{"compound": "elementary step *SiH3N(CH3)2 → *SiH2N(CH3)2 + *H on Si-terminated C54-TiSi2(111) in the presence of 8.8 preadsorbed CH3 per nm²", "system": "periodic surface cell of 1.36 square nanometres", "method": "rev-vdW-DF2", "remark": "this method missed its lab check on clean surfaces' barriers; the barrier may be far too high, as the path may not begin at the reactant's lowest pose; the surface itself rearranges; the layer rearranges into a higher form than its reference, and a lower one may exist; may include a further rebuilding of the surface", "Ea,app (from the gas-phase reactant) [eV]": 0.72}
{"compound": "amorphous phase of In-Ga-Zn-O with 2:3:1 cation stoichiometry", "system": "Ga atom (bonded to 5 O; 2.47 Å from the defect) at an O vacancy holding two H (charge +2; as one H on metal and a hydroxyl; the missing O was bonded to 1 In and 2 Ga; nearest metals Ga at 1.8 Å, In at 2.2 Å, Ga at 2.5 Å, Ga at 3.4 Å and Ga at 3.8 Å)", "method": "r²SCAN", "remark": "not checked against measurements; a learned potential made the glass; without the cell's charged background, about 0.2 eV higher per unit of positive charge; with the core hole its sign may differ", "ΔEB(Ga 1s, initial state) with respect to the pristine-film Ga average [eV]": 0.13, "Ga 1s binding energy shift in the initial-state approximation, relative to the same atom without the defect [eV]": 0.53}